cubic RhScTe [F-43m], (100) slab, terminated by half a plane of Rh over ScTe, from the bulk band edges / r2SCAN / valence band maximum below the vacuum level 3.71 eV
orthorhombic Bi2O5Te [Aem2], neutral V(Te) defect, Te-rich growth conditions / r²SCAN+rVV10 / energy of formation 5.25 eV
tetragonal Ga5IrU [P4/mmm], (112) slab, terminated by 2 Ga over UIrGa / r2SCAN / outward relaxation of surface Ga atoms relative to the slab center 0.15 Å
SrCuTeF [P4/nmm], I on Te's site, in the growth that favours it most / r²SCAN with HSE06 band edges / formation energy (charge +1, Fermi level at VBM) 0.47 eV / formation energy (charge 0, Fermi level at VBM) 2.64 eV / formation energy (charge -1, Fermi level at VBM) 4.18 eV
monoclinic Ni3Mo2O11Te [C2/m], (001) slab, terminated by 2 O over O / r²SCAN+U / outward relaxation of surface O atoms relative to the slab center -0.02 Å
cubic InBiBa2O6 [Fm-3m] / r2SCAN / atomic volume 15.2 A^3/atom
La3CuSnSe7 [P63], Co on Sn's site / HSE06 / (0/−) level relative to the valence band maximum 0.15 eV / (0/−) level's depth below the conduction band minimum 2.03 eV / (−/2−) level relative to the valence band maximum 0.57 eV / (−/2−) level's depth below the conduction band minimum 1.61 eV
trigonal W2C (ditungsten carbide) [P-31m], isolated Ru impurity / r2SCAN (remark: it replaces W; with a chemical potential of 0.0 eV for the replaced atom) / impurity solution energy relative to its pure element 0.56 eV